{"formula": "MgHg4STe4", "sg": "I-4m2", "xc": "r²SCAN", "elastic tensor component C44 [GPa]": 15.93, "Hill-averaged Poisson ratio": 0.363, "longitudinal wave speed c_L in a polycrystal [km s⁻¹]": 2.942, "transverse sound velocity v_t of the polycrystalline aggregate [km s⁻¹]": 1.363, "θ_D from elastic constants [K]": 142.3}
{"formula": "ZnBiAsO₅", "sg": "P1̄, triclinic", "xc": "r²SCAN", "electron effective mass [mₑ]": 0.99}